Simulation summary

Co2NiSi6 [I4/mmm], (100) surface, 3.8 Å film; DFT (PBEsol); E_vac − E_F: 4.77 eV
Ni3Sn [Pmmn], (100) surface, 8.4 Å film; DFT (PBE); E_vac − E_F: 4.83 eV
NbW2Si6 [C2/m], (100) surface, 16.0 Å film; DFT (PBE); E_vac − E_F: 4.33 eV
TiSeTe [No. 160], ultrathin sheet, 5L; PBE+D3(BJ); E_vac − E_F: 5.26 eV
InSbSe3, neutral Se vacancy (next to 4 In and 2 Sb) in a sheet, 20-atom cell; DFT-LDA; E_vac − E_F: 5.05 eV
(1 1 0)-oriented intermetallic MnFe surface [No. 123], film thickness 6.9 Å; DFT (PBE) (remark: doubtful); E_vac − E_F: 3.93 eV
(0 0 1)-oriented Pd surface, film thickness 9.7 Å; DFT (PBEsol); E_vac − E_F: 5.21 eV [expt.: Pd (Fm-3m): work function = 4.99 eV (value at 0 K, vacuum thermionic emission)]
TiVTe4 [P2/m], sheet, 1 layer; HSE06 hybrid DFT (remark: doubtful: this k-mesh is coarse for a metal); E_vac − E_F: 5.03 eV
Bi, (11-20)-oriented slab, thickness t ≈ 12 Å; DFT (PBEsol); E_vac − E_F: 4.30 eV
ZrFePdSi2 [I-4m2], (100) surface, 3.9 Å film; DFT (PBEsol) (remark: doubtful); E_vac − E_F: 4.42 eV
(1 1 0)-oriented β-PdCu surface, film thickness 10.5 Å; DFT (PBEsol); E_vac − E_F: 5.15 eV
GaAlSb2 [Cm], (010) surface, 11.2 Å film; r2SCAN meta-GGA; E_vac − E_F: 4.39 eV
(0001)-oriented intermetallic Mn₃Sn surface [No. 194], film thickness 4.2 Å; DFT (PBEsol); E_vac − E_F: 4.53 eV
(0001)-oriented hcp Zr surface, film thickness 7.8 Å; DFT (PBEsol); E_vac − E_F: 4.34 eV [expt.: Zr (P63/mmc): work function = 4.05 eV (thermionic)]
NbTiN₂ (niobium titanium nitride) [No. 156], (11-20) surface plane, film thickness 9.6 Å; DFT (PBE); E_vac − E_F: 3.45 eV
NbFe₆Ge₆ (niobium iron germanide) [No. 191], (10-11) surface plane, film thickness 7.7 Å; DFT (PBE); E_vac − E_F: 4.52 eV